First-principles data

According to r2SCAN+rVV10, an isolated slab with 8 metal-atom layers built from bulk antipolar Pbca ZrO2 in the (210) orientation (H2O adsorbed on both surfaces at 6 per 74 Å² each, indexed to lattice parameters 10.1, 5.3 and 5.1 Å) (remark: not checked against measurements) has a cation Bader charge averaged over cation layer 1 on both sides (layer 1 = outermost) of 2.70 e, a cation Bader charge averaged over cation layer 2 on both sides (layer 1 = outermost) of 2.68 e, a cation Bader charge averaged over cation layer 3 on both sides (layer 1 = outermost) of 2.68 e and a cation Bader charge averaged over cation layer 4 on both sides (layer 1 = outermost) of 2.68 e.